F adlayer on the Ru(0001) surface (periodic surface cell of 1.02 square nanometres) was studied in RPBE//rev-vdW-DF2 (remark: a forced packing, past saturation), where its mean formation energy per adsorbate at 23.6 per nm², against F2(g) equals -1.02 eV. Within r2SCAN+rVV10//rev-vdW-DF2, NH adlayer on the Cu(111) surface (periodic surface cell of 0.9 square nanometres) (remark: the surface itself rearranges) is found to have a mean energy of formation per adsorbate from NH3(g) and H2(g) at 6.7 per nm² of 0.80 eV and a mean energy of formation per adsorbate from NH3(g) and H2(g) at 8.9 per nm² of 1.02 eV. Within RPBE//rev-vdW-DF2, Mo(110) bearing a Cp adlayer (periodic surface cell of 1.75 square nanometres) (remark: not checked against measurements; a forced packing, past saturation) is found to have a mean energy of formation per adsorbate from CH4(g) and H2(g) at 4.6 per nm² of 6.73 eV. Within RPBE//rev-vdW-DF2, an adlayer of Me-amd on Co/Si-terminated CoSi2(110) (1.21 nm² cell, Me-amd: N,N'-dimethylacetamidinate) (remark: not checked against measurements) is found to have an adlayer formation energy per adsorbate at 0.8 nm⁻², from CH4(g), NH3(g) and H2(g) of 4.65 eV, an adlayer formation energy per adsorbate at 1.6 nm⁻², from CH4(g), NH3(g) and H2(g) of 4.86 eV, an adlayer formation energy per adsorbate at 2.5 nm⁻², from CH4(g), NH3(g) and H2(g) of 5.08 eV and an adlayer formation energy per adsorbate at 3.3 nm⁻², from CH4(g), NH3(g) and H2(g) of 5.49 eV. Within r2SCAN+rVV10//rev-vdW-DF2, CN adlayer on the Ir(111) surface (periodic surface cell of 1.03 square nanometres) is found to have an adlayer formation energy per adsorbate at 1.0 nm⁻², from CH4(g), NH3(g) and H2(g) of 2.55 eV, an adlayer formation energy per adsorbate at 1.9 nm⁻², from CH4(g), NH3(g) and H2(g) of 2.56 eV, an adlayer formation energy per adsorbate at 3.9 nm⁻², from CH4(g), NH3(g) and H2(g) of 2.61 eV, an adlayer formation energy per adsorbate at 5.8 nm⁻², from CH4(g), NH3(g) and H2(g) of 2.66 eV, an adlayer formation energy per adsorbate at 6.8 nm⁻², from CH4(g), NH3(g) and H2(g) of 2.74 eV and an adlayer formation energy per adsorbate at 7.8 nm⁻², from CH4(g), NH3(g) and H2(g) of 2.84 eV. an adlayer of O atoms on Mo/Si-terminated t-MoSi2(110) (periodic surface cell of 1.25 square nanometres) was studied in r2SCAN+rVV10//rev-vdW-DF2 (remark: not checked against measurements), where its mean formation energy per adsorbate at 0.8 per nm², against O2(g) equals -3.51 eV, its mean formation energy per adsorbate at 2.4 per nm², against O2(g) equals -3.43 eV, its mean formation energy per adsorbate at 5.6 per nm², against O2(g) equals -3.43 eV, its mean formation energy per adsorbate at 11.2 per nm², against O2(g) equals -3.36 eV, its mean formation energy per adsorbate at 13.6 per nm², against O2(g) equals -3.33 eV and its mean formation energy per adsorbate at 16.8 per nm², against O2(g) equals -3.30 eV. an adlayer of acac on Si-terminated PtSi(011) (axes b < a < c) (1.58 nm² cell, acac: acetylacetonate) was studied in RPBE//rev-vdW-DF2 (remark: not checked against measurements; the program warned about an electronic state), where its adlayer formation energy per adsorbate at 2.5 nm⁻², from CH4(g), H2O(g) and H2(g) equals 5.41 eV. Within optB88-vdW//rev-vdW-DF2, NH2 adlayer on the Rh(111) surface (periodic surface cell of 1.01 square nanometres) (remark: the surface itself rearranges; at best metastable in rev-vdW-DF2; a forced packing, past saturation; lies above a mixture of thinner and denser layers in rev-vdW-DF2) is found to have a mean energy of formation per adsorbate from NH3(g) and H2(g) at 13.9 per nm² of 0.47 eV. H adlayer on the mixed Al/Ni-terminated NiAl(110) surface (periodic surface cell of 0.94 square nanometres) was studied in rev-vdW-DF2 (remark: not checked against measurements), where its mean formation energy per adsorbate at 14.9 per nm², against H2(g) equals -0.14 eV and its mean formation energy per adsorbate at 17.0 per nm², against H2(g) equals -0.12 eV. Within r2SCAN+rVV10//rev-vdW-DF2, a layer of surface-bound SiCl on (131)-oriented C54-TiSi2 with silicon–titanium termination (unit cell with a < b < c) (periodic surface cell of 1.11 square nanometres) (remark: not checked against measurements) is found to have an adlayer formation energy per adsorbate at 3.6 nm⁻², from SiH4(g), HCl(g) and H2(g) of -1.76 eV, an adlayer formation energy per adsorbate at 5.4 nm⁻², from SiH4(g), HCl(g) and H2(g) of -1.61 eV, an adlayer formation energy per adsorbate at 7.2 nm⁻², from SiH4(g), HCl(g) and H2(g) of -1.46 eV, an adlayer formation energy per adsorbate at 9.0 nm⁻², from SiH4(g), HCl(g) and H2(g) of -1.34 eV and an adlayer formation energy per adsorbate at 10.0 nm⁻², from SiH4(g), HCl(g) and H2(g) of -1.19 eV. B adlayer on the Co(0001) surface (periodic surface cell of 0.85 square nanometres) was studied in r2SCAN+rVV10//rev-vdW-DF2 (remark: not checked against measurements; lies above a mixture of thinner and denser layers in rev-vdW-DF2; its magnetic state may differ from rev-vdW-DF2's; may be far too high, as forms that rebuild the surface were set aside), where its mean energy of formation per adsorbate from BH3(g) and H2(g) at 12.9 per nm² equals -1.06 eV. Pt(111) bearing a Cp adlayer (periodic surface cell of 1.69 square nanometres) was studied in RPBE//rev-vdW-DF2 (remark: not checked against measurements), where its mean energy of formation per adsorbate from CH4(g) and H2(g) at 0.6 per nm² equals 5.86 eV, its mean energy of formation per adsorbate from CH4(g) and H2(g) at 1.2 per nm² equals 5.97 eV, its mean energy of formation per adsorbate from CH4(g) and H2(g) at 1.8 per nm² equals 6.13 eV, its mean energy of formation per adsorbate from CH4(g) and H2(g) at 2.4 per nm² equals 6.27 eV, its mean energy of formation per adsorbate from CH4(g) and H2(g) at 3.0 per nm² equals 6.72 eV and its mean energy of formation per adsorbate from CH4(g) and H2(g) at 4.1 per nm² equals 7.28 eV.